{"formula": "Li2PdH4", "sg": "Cmce", "xc": "r2SCAN meta-GGA", "net magnetization [μB per atom]": 0.00}
{"formula": "LiSr2Pt2", "sg": "Immm", "xc": "DFT (PBEsol)", "mean atomic volume [Å3/atom]": 22.7}